Computed values

We ran SevenNet-0 (machine-learned potential) on YAuPb (#194) (remark: doubtful: it relaxed to a cell whose proportions differ from the given one's by over 8%) and found that its Voigt–Reuss–Hill shear modulus is 17.10 GPa, its E_VRH is 47.50 GPa, its single-crystal elastic constant C11 is 111.4 GPa, its single-crystal elastic constant C12 is 85.00 GPa, its single-crystal elastic constant C13 is 50.38 GPa and its single-crystal elastic constant C33 is 77.70 GPa. We ran PET-OMAD-S (machine-learned potential) on In2GaAlSb4 (P3m1) and found that its Voigt–Reuss–Hill shear modulus is 22.06 GPa, its E_VRH is 56.77 GPa, its single-crystal elastic constant C11 is 74.13 GPa, its single-crystal elastic constant C12 is 32.34 GPa, its single-crystal elastic constant C13 is 24.23 GPa and its single-crystal elastic constant C33 is 89.63 GPa. We ran PET-OMat-S (machine-learned potential) on Co2IrPd (#11) and found that its Voigt–Reuss–Hill shear modulus is 91.56 GPa, its E_VRH is 238.5 GPa, its VRH Poisson's ratio is 0.302, its longitudinal wave speed cL in a polycrystal is 4.958 km s⁻¹, its polycrystalline transverse sound velocity is 2.639 km s⁻¹ and its θD from elastic constants is 371.9 K. We ran SevenNet-0 (machine-learned potential) on RuNi3Co3Al (#160) and found that its Voigt–Reuss–Hill shear modulus is 36.66 GPa, its E_VRH is 102.7 GPa, its single-crystal elastic constant C11 is 293.6 GPa, its single-crystal elastic constant C12 is 137.2 GPa, its single-crystal elastic constant C13 is 90.30 GPa and its single-crystal elastic constant C33 is 340.1 GPa. When TiMoMn4 (#216) is calculated with MACE-MPA-0 (machine-learned potential), the Voigt–Reuss–Hill shear modulus is 62.36 GPa, the E_VRH is 168.6 GPa, the single-crystal elastic constant C11 is 262.0 GPa, the single-crystal elastic constant C12 is 153.4 GPa, the single-crystal elastic constant C44 is 68.39 GPa and the VRH Poisson's ratio is 0.352. When CaIn2Sb (#123) is calculated with PET-MAD-S 1.6 (machine-learned potential), the Voigt–Reuss–Hill shear modulus is 17.12 GPa, the E_VRH is 44.84 GPa, the single-crystal elastic constant C11 is 69.22 GPa, the single-crystal elastic constant C12 is 32.59 GPa, the single-crystal elastic constant C13 is 24.79 GPa and the single-crystal elastic constant C33 is 54.41 GPa. We ran PET-OMat-S (machine-learned potential) on KTlBiH (P3m1) and found that its Voigt–Reuss–Hill shear modulus is 9.09 GPa, its E_VRH is 21.91 GPa, its single-crystal elastic constant C11 is 40.21 GPa, its single-crystal elastic constant C12 is 14.90 GPa, its single-crystal elastic constant C13 is 5.33 GPa and its single-crystal elastic constant C33 is 9.85 GPa. We ran MACE-MPA-0 (machine-learned potential) on LiGaGeO4 (#82) and found that its Voigt–Reuss–Hill shear modulus is 33.85 GPa, its E_VRH is 84.23 GPa, its single-crystal elastic constant C11 is 77.32 GPa, its single-crystal elastic constant C12 is 29.57 GPa, its single-crystal elastic constant C13 is 49.18 GPa and its single-crystal elastic constant C33 is 99.34 GPa. When CoNiAl (P3m1) is calculated with r2SCAN meta-GGA (remark: doubtful), the Voigt–Reuss–Hill shear modulus is 74.91 GPa, the E_VRH is 193.8 GPa, the single-crystal elastic constant C11 is 255.7 GPa, the single-crystal elastic constant C12 is 112.1 GPa, the single-crystal elastic constant C13 is 90.90 GPa and the single-crystal elastic constant C33 is 312.4 GPa. When Pt6InAl (P4/mmm) is calculated with MACE-MPA-0 (machine-learned potential), the Voigt–Reuss–Hill shear modulus is 64.98 GPa, the E_VRH is 176.3 GPa, the single-crystal elastic constant C11 is 256.5 GPa, the single-crystal elastic constant C12 is 179.3 GPa, the single-crystal elastic constant C13 is 175.3 GPa and the single-crystal elastic constant C33 is 266.8 GPa. When Sr2VO3 (#12) is calculated with DFT (PBEsol), the Voigt–Reuss–Hill shear modulus is 75.18 GPa, the E_VRH is 187.1 GPa, the largest single-site spin moment (m_max) is 2.131 μ_B, the VRH Poisson's ratio is 0.244, the longitudinal wave speed cL in a polycrystal is 6.319 km s⁻¹ and the polycrystalline transverse sound velocity is 3.676 km s⁻¹. We ran MACE-MPA-0 (machine-learned potential) on Zr2Si3C5 (#119) and found that its Voigt–Reuss–Hill shear modulus is 39.20 GPa, its E_VRH is 109.5 GPa, its single-crystal elastic constant C11 is 331.0 GPa, its single-crystal elastic constant C12 is 40.75 GPa, its single-crystal elastic constant C13 is 146.4 GPa and its single-crystal elastic constant C33 is 257.0 GPa.